First-principles data

Crystal & Symmetry & Case & Theory & Remark & Result \\
\hline
V_O near the HfO$_2$/GaAs(110) interface & - & 0.8 Å into the amorphous HfO2 from interface 1, the upper (110) face of GaAs against HfO2, at a site bonded to 1 Ga + 2 Hf & HSE & one site in one model & total spin magnetisation in charge state 0 0.00 Bohr magnetons; min. Ga-Hf distance across vacancy (charge state 0) 3.13 Å \\
GaN in the flat-layer P6_3/mmc-type hexagonal structure (planarity imposed), with Sr on 4.17% and Hf on 4.17% of cation sites & - & σ = 0, single SQS configuration, Ga$_{44}$Sr$_2$Hf$_2$N$_{48}$ & r2SCAN+rVV10 & not checked against measurements & unit-cell parameter a 3.359 Å; lattice constant c 4.719 Å \\
Au & Fm-3m & Be on Au's site & RPBE & the same calculation in PBEsol missed its lab check & P$_{min}$, lowest principal value of the elastic dipole tensor P$_{ij}$ (P > 0 for expansion) -4.1 eV; second-largest principal component of the elastic dipole tensor (positive if the defect expands the lattice) -4.1 eV; largest principal value of the elastic dipole tensor (positive for lattice expansion) -2.4 eV \\
reaction Rh(hfac)(CO)2* → Rh(CO)2* + hfac* on Rh(211) precovered with 1.1 hfac per nm² & - & 1.78 nm² cell, hfac: hexafluoroacetylacetonate & rev-vdW-DF2 & DFT didn't follow the whole path & length of the breaking Rh-O bond in the transition state 3.63 Å; absolute value of the transition-state imaginary frequency, frozen slab 49 cm⁻¹; net charge on the adsorbate at the saddle point (Bader partitioning) -0.94 e; ZPE correction to E$_a$,fwd -0.04 eV \\
α-Al$_2$O$_3$ & - & defect pair of magnesium substituting for aluminum and yttrium substituting for aluminum, charge 0, spin 1/2, about C1 symmetry, nucleus: Al with 6 O at 1.85 to 1.96 Å, 1.96 Å from the atom with the most spin & HSE & the isotropic part lacks core polarization & isotropic hyperfine parameter a for ²⁷Al -12.6 MHz; ²⁷Al anisotropic hyperfine constant b (A∥ = a + 2b) 1.98 MHz \\
Si on Ga's site with added H near the interface of pseudomorphic Al0.25Ga0.75N on GaN(0001) & - & 3.6 Å inside GaN from interface 1, Al$_{0.25}$Ga$_{0.75}$N/GaN on the (0001) Ga face & TASK & one site in one model; a metastable level in HSE06; the passivant doesn't stay bonded at the defect; the same calculation in HSE06 missed its lab check & (+1/0) charge transition level above the VBM of GaN 0.76 eV \\
wurtzite GaN & - & potassium substituting for gallium, total spin moment of 0 μB in the +2 charge state and 1 μB in the +1 charge state & HSE & the spin is unsure; may be a broken-symmetry spin state; the carrier's state changes on the way, so the curve is extrapolated; the carrier changes its orbital on the way; from an extrapolated curve; such barriers missed their lab check, and real ones can be far lower & E$_b$,n (classical, CC diagram, q = +2 before capture) 2.27 eV \\
Si2N2O & Cmc21 & N on O's site next to N on O's site, charge -1, spin 1/2, about Cs symmetry, nucleus: N with 2 Si at 1.62 Å, part of the defect, 4.02 Å from the atom with the most spin & DD-PBE0 on HSE06 geometries & this charge is never the stable one & ¹⁴N isotropic hyperfine coupling constant 1.19 MHz; nitrogen-14 anisotropic hyperfine parameter (A∥ − a)/2 0.37 MHz; C$_Q$(¹⁴N) 0.83 MHz; spin-up minus spin-down electron count in the atom's Voronoi cell 0.006 electrons \\